crystal; space group; theory; magnetic moment [μB/atom]
Na4Nb4Mo5O27; C2, #5; r2SCAN; 0.00